Calculated properties

| Compound | Space group | Case | Functional | Result |
|---|---|---|---|---|
| WPtCu | P4/nmm | -1% biaxial strain in the (110) plane | PBEsol | lowest zone-center optical phonon frequency (negative if imaginary) 53.99 1/cm |
| WVCN | Pmn2_1 | - | PBEsol | average volume per atom 9.4 Å3/atom |
| HgCs2I | Cmcm | using the Cs2HgBr cell parameters | r2SCAN+SOC | calculated energy gap 0.00 eV |
| Mg3Y6Cu2Ni | Cmmm | +0.5% biaxial strain in the (010) plane | vdW-DF3-opt2 | D(E) averaged from about 0.4 eV below to about 0.4 eV above EF 0.863 states/eV per atom |